Simulation summary

## intermetallic Ag3In2 (space group P-3m1)
HSE06 results
density of states within about 0.2 eV of the Fermi level: 0.233 states/eV per atom

## intermetallic CoNi2In3 (space group P4/mmm)
PBEsol results
density of states within about 0.2 eV of the Fermi level: 0.545 states/eV per atom
spin polarisation near the Fermi level: 0.78 %
shear modulus (Hill average): 51.05 GPa
Young's modulus (Hill average): 136.7 GPa
elastic constant C11: 180.2 GPa
elastic constant C12: 119.2 GPa